{"compound": "Cs3Al3OSe4S", "space_group": "P-1", "system": "temperature: 300", "method": "Boltzmann equation in the hybrid HSE06", "orientationally averaged κph at room temperature from the BTE with HSE06 force constants [W/(m K)]": 0.34, "HSE06 Boltzmann-transport lattice thermal conductivity κl along the poorest-conducting direction at room temperature [W/(m K)]": 0.15, "κL,max/κL,min at room temperature (HSE06, BTE)": 4.53, "HSE06 mean relative line width of the phonon modes at room temperature from the Peierls-Boltzmann equation [%]": 7.90, "relative coherence contribution to the lattice thermal conductivity at room temperature (BTE, HSE06) [%]": 46.00}
{"compound": "cesium nickel vanadium oxide Cs₄NiVO₆", "space_group": "P1̄, no. 2", "method": "r2SCAN+U", "compression modulus [GPa]": 20}
{"compound": "IrAsTe", "space_group": "P213", "method": "r2SCAN+rVV10", "heat of formation [eV/atom]": -0.52}
{"compound": "(C2H6)(CH4)(AsClF2)·2HF", "space_group": "P1", "method": "r2SCAN+rVV10", "net magnetization [μB/atom]": 0.00}